1. hcp Y (P63/mmc): WC near-Fermi-level density of states (DOS, window half-width ≈ 0.2 eV) 1.947 states/eV per atom, Fermi-surface average of vF 2.777 10⁵ m/s
2. TaMoS3Se (P3m1), -1% uniaxial strain along [1-100]: RPBE near-Fermi-level density of states (DOS, window half-width ≈ 0.2 eV) 0.420 states/eV per atom
3. AlBSb2 (R3m, No. 160): DFT-PBE (remark: doubtful) near-Fermi-level density of states (DOS, window half-width ≈ 0.2 eV) 0.046 states/eV per atom
4. KTiOSe (Pmm2, No. 25), under biaxial strain of -0.75% in the (100) plane: DFT-PBEsol near-Fermi-level density of states (DOS, window half-width ≈ 0.2 eV) 0.516 states/eV per atom, Fermi-surface average of vF 1.915 10⁵ m/s, spin polarisation in the vicinity of the Fermi level 95.32 %, maximum spin magnetic moment on a single atom 0.568 μ_B, E_strained − E_unstrained 0.954 meV per atom, average in-plane stress (σxx + σyy)/2 (tensile > 0) -0.707 GPa